Simulation summary

- ordered TiGe0.5Si1.5 (Pmm2, #25): GGA-PBEsol formation energy -0.46 eV per atom
- Cd3HgZn2S6 (P3m1): r2SCAN+D3(BJ) formation energy -0.78 eV per atom
- ordered In0.6Al0.2Ga0.2Sb (Cm, #8): r2SCAN+D3(BJ)-ATM (remark: doubtful: it includes the strain energy of another functional's geometry) formation energy -0.21 eV per atom
- TiTa2Si6 (C222, #21): PET-MAD-S 1.6 (machine-learned potential) formation energy -0.49 eV per atom
- ordered Mg2LaAl0.5In0.5O (I4/mmm, #139): r2SCAN meta-GGA formation energy -1.15 eV per atom
- CsRb2TaTe4 (I-42m, #121): AM05+SOC (remark: doubtful: it includes the strain energy of another functional's geometry) formation energy -0.73 eV per atom
- Hf2Mo (P-3m1): DFT-LDA (remark: doubtful: it includes the strain energy of another functional's geometry) formation energy 0.03 eV per atom
- W4V2CN5 (P3m1, #156): HSE06 hybrid DFT (remark: doubtful: it includes the strain energy of another functional's geometry) formation energy -0.35 eV per atom
- LaY2Si6 (R-3m, #166): r2SCAN-L formation energy -0.51 eV per atom
- CaCd4Zn2 (I4/mmm): MACE-MPA-0 (machine-learned potential) formation energy -0.13 eV per atom
- ordered BaSi0.5Ge0.5O3 (P2_1, #4): HSE06 hybrid DFT (remark: doubtful: it includes the strain energy of another functional's geometry) formation energy -2.72 eV per atom
- Nb3MoRu2 (P4/mmm, #123): BLYP+SOC (remark: doubtful: it includes the strain energy of another functional's geometry) formation energy -0.17 eV per atom
- BaS3 (barium trisulfide) (C2/m, #12): r2SCAN meta-GGA formation energy -1.08 eV per atom
- AlHfZn (I4mm, #107): PET-OMat-S (machine-learned potential) formation energy -0.22 eV per atom
- CsRbK2CuAs2 (R3m, #160): HSE06 hybrid DFT formation energy -0.34 eV per atom
- AgPdSn (Amm2, #38): r2SCAN meta-GGA formation energy -0.18 eV per atom
- LiAl2NbO6 (R3, #146): r2SCAN meta-GGA formation energy -2.97 eV per atom
- YAuGa (P6_3/mmc, #194): MACE-MPA-0 (machine-learned potential) formation energy -0.81 eV per atom
- TaPtCuZn (F-43m): GGA-PBEsol formation energy -0.31 eV per atom
- ordered Hf0.75Ti0.25Se2 (P1, #1): MS0 formation energy -1.18 eV per atom
- Hf4AlP (I422, #97): r2SCAN+D3(BJ) formation energy -0.78 eV per atom
- ordered AgBTe1.5Se0.5 (C2, #5): DFT-LDA formation energy 0.16 eV per atom
- TiCoGe2Si2 (R3m, #160): r2SCAN meta-GGA formation energy -0.24 eV per atom
- Ba2La2AgAuSe2Te4 (Amm2): PET-OMAD-S (machine-learned potential) formation energy -1.36 eV per atom